Simulation summary

r2SCAN+rVV10 run on W2VTi (Cmmm, no. 65) finished: average DOS within approximately ±0.2 eV of the Fermi level = 1.115 states/eV per atom, avg. Fermi velocity vF = 3.720 10⁵ m/s